Computed values

DFT (LDA) predicts that Li<sub>2</sub>Mg<sub>3</sub>As<sub>2</sub>Te [P4/mmm] has a density of states within about 0.2 eV of the Fermi energy of 0.257 states/eV per atom.
DFT-PBEsol gives Ta<sub>2</sub>O<sub>5</sub> [Pmmn] (under biaxial strain of -1.5% in the (010) plane) a hole effective mass m<sub>h</sub>* harmonically averaged over directions of 2.062 m_0.